Calculated properties

## In2Se in P-3m1
r2SCAN meta-GGA results
remark: without LO-TO splitting
highest optical phonon frequency at Γ: 124 cm⁻¹

## Zr2SSeTe2 in P3m1
rVV10 results
remark: without LO-TO splitting
highest optical phonon frequency at Γ: 292 cm⁻¹

## Hf4ZnCu in P4/mmm
GGA-PBEsol results
remark: without LO-TO splitting
highest optical phonon frequency at Γ: 173 cm⁻¹

## InNi2Mg in P63/mmc
GGA-PBEsol results
remark: without LO-TO splitting
highest optical phonon frequency at Γ: 320 cm⁻¹

## Cd2Hg2Se3Te in Pm, (100) plane strained biaxially by -1.5%
GGA-PBEsol results
remark: without LO-TO splitting
highest optical phonon frequency at Γ: 191 cm⁻¹

## TaWAu8 in Cmmm
PET-MAD-S 1.6 (machine-learned potential) results
remark: without LO-TO splitting
highest optical phonon frequency at Γ: 161 cm⁻¹

## Zn2CaSeO6 in R-3, fixed CaZn2TeO6 cell
r2SCAN meta-GGA results
remark: without LO-TO splitting
highest optical phonon frequency at Γ: 670 cm⁻¹

## Mg2Cd2S3Se in Pmm2
GGA-PBEsol results
remark: without LO-TO splitting
highest optical phonon frequency at Γ: 365 cm⁻¹

## ZnSiO3 in R32
PET-OMAD-S (machine-learned potential) results
remark: without LO-TO splitting
highest optical phonon frequency at Γ: 793 cm⁻¹

## SnIr3Ti3Li3Si2 in Imm2, (100)-plane biaxial strain: +2.25%, cell clamped out of plane
r2SCAN meta-GGA results
remark: without LO-TO splitting
highest optical phonon frequency at Γ: 464 cm⁻¹

## La2SrS2F4 in I4/mmm
HISS+SOC results
remark: without LO-TO splitting
highest optical phonon frequency at Γ: 388 cm⁻¹

## CuYTe2 in P-3m1
WC results
remark: without LO-TO splitting
highest optical phonon frequency at Γ: 188 cm⁻¹